Q: What does HSE06-D3(BJ)//r2SCAN+rVV10 give for the etch step (*O)2SiF2 + Cl(g) → (*O)SiClF2 + *O• (Cl• breaking the Si-O back bond, from the Si side; once the site has reacted with 1 HF) on amorphous SiO2 with 4.1 F per nm² (at a site where one Si atom starts bonded to F at 1.56, F at 1.57, O at 1.60, O at 1.60 Å, 1.45 nm² cell) (remark: this method missed its lab check on barriers; one patch of a glass that a learned potential made; one site of one small amorphous model; semilocal DFT tends to lower or remove radicals' barriers; the surface is metastable, as it has a lower form; without the halogen atom's spin-orbit coupling)?
A: The transition-state energy (relative to the separated reactants) is 1.11 eV.

Q: What does HSE06-D3(BJ)//r2SCAN+rVV10 give for aniline adsorbed on a-HfO2 with a surface OH coverage of 6.7 per nm² (in-plane cell area 1.19 nm²) (remark: not checked against measurements; one patch of a glass that a learned potential made)?
A: The molecular adsorption energy (negative if bound) is -1.54 eV.

Q: What does ωB97M-V//r2SCAN+rVV10 give for the reaction N-H* + HfCl4 → N-HfCl3* + HCl at a full inhibitor layer of benzoic acid (bound by PhCOOH + NH2* → C7H5O2* + NH3; 4.3 per nm²) on amorphous Si3N4 with surface densities of 4.3 NH2 and 4.3 NH per nm² (in-plane cell area 1.16 nm²) (remark: not checked against measurements; from a constrained structure, not a true saddle; its edge-sharing tetrahedra may be unusually reactive; one patch of a glass that a learned potential made; the slab has a lower form)?
A: The transition-state energy (relative to the separated reactants) is 2.54 eV, the activation barrier (from the adsorbed state) is 3.03 eV and the shift of the transition-state energy by the inhibitor (inhibited less uninhibited surface, each at its best site) is 3.87 eV.

Q: What does r2SCAN + T-matrix and Boltzmann transport give for O on a lattice site (O_Si) in diamond cubic silicon (space group Fd-3m, #227) (defect charge -1, 1 unpaired spin, O shifted off its lattice site, akin to an interstitial-vacancy complex, no phonon scattering by electrons or holes, 1E20 defects/cc) (remark: this method missed its lab check on dopants that give free carriers; leaves out scattering by the defect's spin or reorientation)?
A: The mean phonon-defect scattering rate from the mass change alone (1 THz) is 0.0048 ns⁻¹, the mean phonon-defect scattering rate from the mass change alone (1.5 THz) is 0.025 ns⁻¹, the mean phonon-defect scattering rate from the mass change alone (2 THz) is 0.084 ns⁻¹, the mean phonon-defect scattering rate from the mass change alone (3 THz) is 0.58 ns⁻¹, the mean phonon-defect scattering rate from the mass change alone (4 THz) is 3.6 ns⁻¹ and the mean phonon-defect scattering rate from the mass change alone (6 THz) is 12 ns⁻¹.

Q: What does RPBE on r2SCAN geometries give for slip by 1/2[1-10] on the (110) plane in platinum dialuminide (space group Fm-3m, #225) (interplanar spacing 2.09 Å at the slip plane) (remark: not checked against measurements)?
A: The unstable stacking fault energy (relaxed only along the normal) is 1238 mJ/m².

Q: What does B3LYP-D4/C-PCM give for HF attack on a SiHF2-GeH3 cluster representing SiGe with Si–Ge bond rupture in aqueous medium (3 additional explicit H₂O, etchant at 1 mol L⁻¹, associative reaction path) (remark: this method missed its lab check; ωB97M-V's barriers for Ge and SiGe are far above those from measured etch rates)?
A: The Gibbs energy rise at 25 °C (between the two points that set ωB97M-V's barrier) is 86.6 kJ/mol.

Task: estimate the DFT-PBEsol result for tantalum metal (space group Im-3m, #229) ((112)[-1-11] shear loading, all other σij = 0) (remark: not checked against measurements; in r2SCAN an instability sets in before the peak).
Answer: engineering shear strain at the peak stress 19.7 %

Task: estimate the ωB97M-V//r2SCAN+rVV10 result for AlMe2Cl adsorbed on bare β-Ga2O3(010) (coverage 0.73 per nm², reacted: split into AlCH3Cl (on Ga and O) and CH3 (on Ga), 1 Al-C bond opened) (remark: not checked against measurements; counts from the monomer, though the vapour can be largely dimers; the surface is metastable, as it has a lower form; other products may be lower).
Answer: reactive adsorption energy from the gas (negative if exothermic) -5.17 eV

Q: What does RPBE ΔSCF on r2SCAN+rVV10 geometries give for a surface Ru atom (bonded to H and 9 Ru; level with the adsorbate-free surface's top heavy atom) beside reacted Hf(MeCp)2Me(OMe) (split into C13H17HfO (on Ru) and CH3 (on Ru)) on uncovered (0001) face of ruthenium (θ = 0.63 nm⁻²) (remark: its lab check passed, but had no case like this; other products may be lower)?
A: The core-level Ru 3d5/2 binding energy (from the Fermi level, calibrated to one measured line) is 279.68 eV and the core-level Ru 3d5/2 binding-energy shift (relative to the substrate's own line) is -0.32 eV.

Task: estimate the r2SCAN+rVV10 result for adsorbed SiF2 on unpassivated Ge(100) with a p(2×2) buckled-dimer reconstruction (0.78 intact molecules per nm²).
Answer: net Bader charge on the adsorbate 0.08 e and vacuum level shift on adsorption 0.26 eV

Task: estimate the r2SCAN+rVV10 result for the etch step CCl4(g) → CCl (on 1 Ir) + Cl (on 1 Ir) + 2 Cl (each on 3 Ir) (CCl4 breaking its C-Cl bond) on bare Ir(111) (1.02 nm² cell).
Answer: zero-point correction to the adsorption energy before reaction 0 eV and zero-point correction to the reaction energy (from the separated reactants to the product) -0.02 eV

Q: What does DFT-r2SCAN give for a Gd-for-Zn substitution (Gd_Zn) in indium gallium zinc oxide (space group R3m, #160)?
A: The distance from the Gd atom to its nearest neighbour, O (charge +1) is 2.14 Å and the displacement of the Gd atom from the lattice site (charge +1) is 0.03 Å.

Q: What does rev-vdW-DF2 give for the reaction Al(N(CH3)2)(C2H5)* → Al(C2H5)* + N(CH3)2* on Al/Sc-terminated Al3Sc(111) (remark: this method puts whole depositions too far uphill)?
A: The reaction energy (each species adsorbed separately) is 0.38 eV.

Task: estimate the PBE0-D3(BJ)//ωB97X-D3(BJ) result for the gas-phase dissociative ionization e⁻ + FSO3H → HOSFO⁺ + O + 2 e⁻ (parent molecule: fluorosulfonic acid) (remark: not checked against measurements).
Answer: thermochemical threshold energy at 0 K 15.38 eV

Task: estimate the transition-state theory on ωB97M-V//r2SCAN+rVV10 result for the reaction O-H* + Hf(NEtMe)4 → O-Hf(NEtMe)3* + HNEtMe (Hf(NEtMe)4 = tetrakis(ethylmethylamido)hafnium) on a-Ta2O5 with a surface OH coverage of 4.7 per nm² (1.27 nm² supercell, gas pressure 10 Pa) (remark: r2SCAN+rVV10 missed its lab check on sticking probabilities; an upper limit; crowded by its periodic images; no saddle was found; one patch of a glass that a learned potential made; the slab has a lower form).
Answer: log10 of the net rate per site in s⁻¹, ignoring competing reactions (150 °C) 4.1, log10 of the net rate per site in s⁻¹, ignoring competing reactions (250 °C) 4.1, log10 of the net rate per site in s⁻¹, ignoring competing reactions (350 °C) 4.0 and log10 of the net rate per site in s⁻¹, ignoring competing reactions (450 °C) 4.0

Q: What does PBE0-D3(BJ)//ωB97X-D3(BJ) give for the gas-phase dissociative ionization e⁻ + In(O)Me → InO⁺ (as loosely held pieces) + CH3 + 2 e⁻ (remark: not checked against measurements)?
A: The thermochemical threshold energy at 0 K is 11.02 eV.

Q: What does LDA on r2SCAN geometries give for slip by 1/2[1-10] on (111) in ZnSe (space group F-43m) (in the shuffle set, with 2×10²⁰ free electrons per cm³) (remark: not checked against measurements)?
A: The unstable stacking fault energy (relaxed only along the normal) is 840 mJ/m².

Task: estimate the DFT-HSE06 result for Ge on Ga's site next to a vacancy of Ga in wurtzite GaN (space group P63mc) (charge 0, spin 1, about C1 symmetry, nucleus: N with 3 Ga at 1.92 to 1.93 Å, 3.6 Å from the atom with the most spin).
Answer: isotropic ¹⁴N hyperfine coupling a 18.6 MHz, axial ¹⁴N hyperfine coupling b (A∥ = a + 2b) 19.1 MHz, quadrupole coupling eQVzz/h of ¹⁴N 4.07 MHz, field-gradient asymmetry η 0.03, net spin on the atom (in its Voronoi cell) 0.835 electrons and net s spin on the atom (in its PAW sphere) 0.024 electrons

Q: What does ωB97M-V//ωB97X-D3(BJ) give for the gas-phase oxidative addition Rh(CH2CHCH2)(CO) + Si2H6 → Rh(CH2CHCH2)(SiH3)2(CO) (remark: this method missed its lab check on transition metals' reaction enthalpies; the bond is only partly broken in the product)?
A: The reaction enthalpy at 298 K is -178.1 kJ/mol, the Gibbs energy of reaction at 100 °C and 1 bar is -114.4 kJ/mol, the Gibbs energy of reaction at 200 °C and 1 bar is -96.9 kJ/mol, the Gibbs energy of reaction at 300 °C and 1 bar is -79.6 kJ/mol and the Gibbs energy of reaction at 400 °C and 1 bar is -62.3 kJ/mol.

Task: estimate the ωB97M-V//ωB97X-D3(BJ) result for gaseous GeFBr (name: bromofluorogermylene).
Answer: change in the cation's energy on relaxing from the neutral's geometry -0.19 eV and change in the anion's energy on relaxing from the neutral's geometry -0.23 eV

Task: estimate the HSE06 on r2SCAN geometries result for an O atom (bonded to 4 In; 3.26 Å from the defect) at an O vacancy holding two H (charge +2; as one H on metal and a hydroxyl; the missing O was bonded to 1 In, 1 Ga and 1 Zn; nearest metals Ga at 1.8 Å, Zn at 2.1 Å, In at 2.1 Å, Ga at 3.0 Å and Zn at 3.6 Å) in amorphous 2:1:1 indium-gallium-zinc oxide (remark: such values missed their lab check; a learned potential made the glass; includes a lasting rearrangement of the glass).
Answer: quadrupole coupling C_Q of ¹⁷O -1.40 MHz

Task: estimate the DFT-PBEsol result for SrTiO3 in its perovskite form ((110) film coherently strained to SrIrO3, space group Cc) (remark: not checked against measurements).
Answer: lowest zone-center optical phonon (20-atom cell, no LO-TO splitting) 34 cm-1 and highest zone-center optical phonon (20-atom cell, no LO-TO splitting) 811 cm-1

Task: estimate the DFT-PBEsol result for the step edge parallel to [1-11] between (110) terraces of ruthenium aluminide (space group Pm-3m, #221) (stepped (3 2 -1) face without reconstruction, monolayer steps, 6.1 Å terrace width, 12-coordinate Al atom counting bonds up to 3.09 Å).
Answer: outward displacement from the bulk site (normal to the vicinal surface) 0.04 Å and mean change in its bond lengths from the bulk 0.1 %

Task: estimate the a mean-field microkinetic model on r2SCAN+rVV10//rev-vdW-DF2 (worse than guessing on published processes) result for thermal atomic layer deposition of Mo on Mo(110) using MoF5, NH3 and H2, pulsed in that order (doses: 10 Pa for 2 s then 100 Pa for 10 s then 100 Pa for 10 s, with 5 s purges) (remark: this model missed its lab check; self-limited growth, with solid MoN favoured; growth that counts as self-limited may still rise with the dose).
Answer: net Mo growth per cycle (300 °C) 0.29 atoms/nm² and net Mo growth per cycle (400 °C) 1.8 atoms/nm²

Task: estimate the PBE0-D3(BJ) on r2SCAN+rVV10 geometries result for the reaction Si-Si + H2 → Si-H + H-Si of one molecule with one Si-Si bond in hydrogenated amorphous SiC with 42 atomic percent hydrogen (simulated as Si40C44H60) (at one 2.4 Å bond picked as typical, with the attacked Si bonded to 3 C and 1 Si, and the leaving Si to 1 H, 1 C and 2 Si at angles of 106°, 107° and 115° to the bond) (remark: not checked against measurements; the glass is a bond-switching model).
Answer: energy of the molecule beside the bond before it reacts (relative to the free gas and the empty glass) -0.14 eV

Q: What does DFT-r2SCAN give for cleavage through a sheet of Sb on Al sites in the (111) plane of Al (space group Fm-3m) (3.63 Sb per nm² or 1 per 4 primitive cells of the plane, neutral cell, cut between atomic planes 2.30 Å apart)?
A: The traction (at a rigid opening of 0.25 Å) is 7.49 GPa, the traction (at a rigid opening of 0.45 Å) is 9.28 GPa, the traction (at a rigid opening of 0.65 Å) is 8.72 GPa, the traction (at a rigid opening of 0.9 Å) is 7.20 GPa, the traction (at a rigid opening of 1.4 Å) is 4.53 GPa and the traction (at a rigid opening of 2.2 Å) is 2.13 GPa.

Q: What does DFT-r2SCAN give for an O atom (bonded to 3 In and 1 Zn; 3.77 Å from the defect) at interstitial H (charge -1; as a hydroxyl; nearest metals In at 2.6 Å, In at 2.6 Å, Zn at 2.7 Å, Zn at 2.8 Å and Zn at 3.0 Å) in amorphous In-Ga-Zn oxide (In:Ga:Zn = 2:1:2) (remark: not checked against measurements; a learned potential made the glass; it may ionize in a larger cell; metals trap two of the electrons, and in HSE06 such forms are almost never as stable as charge +1; includes a lasting rearrangement of the glass; without the cell's charged background, about 0.2 eV higher per unit of positive charge; with the core hole its sign may differ)?
A: The initial-state O 1s binding-energy shift (relative to its element's mean in the defect-free film) is 0.26 eV and the initial-state O 1s binding-energy shift (relative to the same atom without the defect) is 0.11 eV.

Task: estimate the PBE0-D3(BJ) result for the gas-phase reaction V(OMe)4 + NH3 → V(NH2)(OMe)3 + MeOH.
Answer: magnitude of the transition state's imaginary frequency 1027 cm-1, N-H distance in the transition state (breaking bond) 1.289 Å, V-O distance in the transition state (breaking bond) 2.105 Å, O-H distance in the transition state (forming bond) 1.183 Å and V-N distance in the transition state (forming bond) 2.061 Å

Task: estimate the HSE06 on r2SCAN geometries result for an O atom (bonded to 1 In, 1 Ga and 1 Zn; 3.89 Å from the defect) at interstitial H (charge -1; as a hydroxyl; nearest metals Ga at 2.4 Å, Zn at 2.5 Å, Ga at 2.8 Å, Ga at 2.9 Å and In at 3.0 Å) in amorphous 4:2:3 indium-gallium-zinc oxide (remark: such values missed their lab check; a learned potential made the glass; it may ionize in a larger cell; metals trap two of the electrons, and in HSE06 such forms are almost never as stable as charge +1; includes a lasting rearrangement of the glass).
Answer: quadrupole coupling C_Q of ¹⁷O 7.04 MHz

Q: What does rev-vdW-DF2 give for the reaction CH2NH* → CH2* + NH* on Si-terminated C54-TiSi2(111)?
A: The C-N distance in the transition state (breaking bond) is 2.26 Å, the magnitude of the transition state's imaginary frequency (rigid slab) is 312 cm-1, the net Bader charge on the adsorbate in the transition state is -1.83 e and the zero-point correction to the forward barrier is -0.12 eV.

Q: What does LC-ωPBE give for a Si dangling bond (backed by three Si, a centre of the Pb family) near the interface of SiO2 on (001) silicon (model 3) (0.9 Å into the Si from interface 1, total charge 0, reaction: Si• + H2 → Si-H + H) (remark: one path at one site in one model; the released atom ends up bonded, not free; the same calculation in HSE06 missed its lab check)?
A: The energy of the initial state relative to the neutral dangling bond alone and H2 in the gas is 0.12 eV, the energy of the transition state relative to the neutral dangling bond alone and H2 in the gas is 1.14 eV, the energy of the final state relative to the neutral dangling bond alone and H2 in the gas is 0.73 eV and the reaction energy from separated reactants to separated products is 0.96 eV.

Task: estimate the r2SCAN with semicore states result for an O atom (bonded to 2 Ga and 1 Zn at 1.90 to 1.98 Å) in amorphous 1:3:2 indium-gallium-zinc oxide (no defects, quench #1) (remark: such values missed their lab check; a learned potential made the glass).
Answer: quadrupole coupling C_Q of ¹⁷O 4.65 MHz